Computed values

PET-OMAD-S (machine-learned potential) gives HfHgTe2 (R-3m, no. 166) a second-order elastic constant C11 of 43.51 GPa, a second-order elastic constant C12 of 8.88 GPa, a second-order elastic constant C13 of 4.28 GPa, a second-order elastic constant C33 of 22.89 GPa and a second-order elastic constant C44 of -1.33 GPa. PBEsol gives ordered Sn0.125Ge0.875 (I-42m, no. 121) a V/N of 19.5 A^3/atom. PBEsol predicts that TaIr2Cu (I4/mmm, no. 139) (+1.6% biaxial strain parallel to (001), zero out-of-plane strain) has an electronic density of states near the Fermi level (within about 0.2 eV) of 0.545 states/eV per atom, a ⟨v_F⟩ of 5.214 10⁵ m/s, an energy relative to the unstrained structure of 12.98 meV per atom and a mean biaxial stress (tension positive) of 8.754 GPa. r2SCAN gives ordered W0.5Mo0.5Si1.75Ge0.25 (I4mm, no. 107) (under 4.5 GPa) a lowest optical phonon frequency at Γ (imaginary shown as negative) of 159.3 cm^-1. PBEsol predicts that HfTiN (P4/nmm, no. 129) has an electronic density of states near the Fermi level (within about 0.2 eV) of 0.523 states/eV per atom, a Hill-averaged shear modulus G_H of 118.4 GPa, a modulus of elasticity (Hill average) of 296.6 GPa, a second-order elastic constant C11 of 350.6 GPa, a second-order elastic constant C12 of 160.1 GPa and a second-order elastic constant C13 of 125.6 GPa. HSE06 predicts that BaSr3Ag4P2As2 (Cm) has a calculated energy band gap of 0.64 eV. PBEsol gives ordered Lu2Si0.5Ge1.5O7 (R-3m, no. 166) a low-frequency dielectric constant of 19.7. rSCAN gives B2NP (P-4m2, no. 115) (under biaxial strain of -2% in the (001) plane) a calculated energy band gap of 0.69 eV. r2SCAN predicts that HfNb2TaN4 (P3m1, no. 156) (lattice parameters set to HfNb2VN4 values) has an average nearest-neighbour interatomic distance of 2.175 Å and a mean bond length between the Ta site and its 6 nearest neighbours of 2.171 Å. PBEsol gives ordered Ga0.2Al0.8As0.8P0.2 (I-4m2, no. 119) a formation energy per atom of -0.43 eV per atom. PBEsol gives Ni2As (Immm, no. 71) a lowest optical phonon frequency at Γ (imaginary shown as negative) of 169.4 cm^-1, a total EPC strength λ of 0.360 and an electron mean free path λ (300 K) of 8.838 nm. r2SCAN+D3(BJ) gives MoNbS2Se2 (P-6m2, no. 187) a B_0 of 54 GPa. r2SCAN predicts that BeHgZnS3 (Imm2, no. 44) (under biaxial strain of +0.75% in the (100) plane) has a lowest optical phonon frequency at Γ (imaginary shown as negative) of 33.10 cm^-1, an average high-frequency dielectric constant of 6.280 and a n_avg (long-wavelength limit, mean over directions) of 2.506. PBEsol predicts that YNiSi (P4/nmm, no. 129) has a bulk resistivity × MFP, basal plane of 10.92 10⁻¹⁶ Ω m², a ρ × λ parallel to the c axis of 18.07 10⁻¹⁶ Ω m², a Hill-averaged Poisson ratio of 0.276, a polycrystalline longitudinal elastic wave velocity v_l of 5.651 km s⁻¹, a v_t (polycrystal) of 3.144 km s⁻¹ and a θ_D from elastic constants of 403.5 K. vdW-DF gives Co6Zn3Sn2Pb (Immm, no. 71) a net magnetization of 0.14 μ_B/atom. TPSSh predicts that HgZnCdSe3 (Cc, no. 9) (uniaxial strain ∥ [010]: -2%) has a calculated direct band gap of 0.939 eV. r2SCAN+D3(BJ)-ATM predicts that CaCu2SiS4 (I-42m, no. 121) has a V/N of 19.2 A^3/atom. PET-OMat-S (machine-learned potential) predicts that MoNi2Si2 (P4/mbm, no. 127) has a second-order elastic constant C44 of 76.52 GPa, a Hill-averaged Poisson ratio of 0.287, a polycrystalline longitudinal elastic wave velocity v_l of 6.801 km s⁻¹, a v_t (polycrystal) of 3.718 km s⁻¹ and a θ_D from elastic constants of 537.0 K. HISS gives ordered PbSe0.8Te0.2 (R-3m, no. 166) (under 4 GPa) a V/N of 28.1 A^3/atom. HSE06 predicts that Zr3Ti3Ge2Si (P-62m, no. 189) has a calculated energy band gap of 0.00 eV. OFR2 predicts that Ti2Cr3Mo (R-3m, no. 166) has a V/N of 13.9 A^3/atom. GW (G₀W₀@r2SCAN) gives Cu3TaSe2Te2 (Cmm2) a calculated direct band gap of 2.334 eV. PBEsol predicts that ordered Cd0.25Zn0.75Se (R3m, no. 160) (under 3 GPa) has a lowest optical phonon frequency at Γ (imaginary shown as negative) of 28.75 cm^-1. optB88-vdW predicts that ScMoSnN (P6_3mc, no. 186) (remark: doubtful: it includes the strain energy of another functional's geometry) has a formation energy per atom of -0.78 eV per atom.